With HSE06 on r2SCAN geometries, we obtain for an In atom (bonded to 6 O; to 5 O without the defect; 2.53 Å from the defect) at interstitial H (charge +1; as a hydroxyl; nearest metals Zn at 2.3 Å, In at 2.5 Å, Zn at 2.6 Å, Ga at 2.6 Å and Zn at 2.8 Å) in am-InGaZnO4 (remark: such values missed their lab check, which had only other elements; a learned potential made the glass) a nuclear quadrupole interaction constant C_Q(¹¹⁵In) of -232 MHz.